DFT results

Calculations on a neutral missing Si atom in Ag₂BaSe₂SiTe₂ (space group C2) (periodic cell with 32 atoms) with r2SCAN yield a mean outward shift of the defect site's first shell of neighbours of -0.333 Å and a largest shift of a host atom of 1.249 Å.
With HSE06, we obtain for B₂NP(100) (space group Pmn2₁) (12.9 Å thin film) a surface energy of -0.09 J/m².